Computed values

DFT-PBEsol gives Al4N3P (P3m1) an elastic Debye temperature θD of 701.5 K.
SG4 predicts that LaPtNi2Pd2 (Cmmm) has an elastic Debye temperature θD of 327.9 K.
Stillinger-Weber (force field) gives CdHg6SeS6 (Imm2) an elastic Debye temperature θD of 209.7 K.
vdW-DF-C09 predicts that ZnIn2Se2S2 (Cmm2) has an elastic Debye temperature θD of 235.1 K.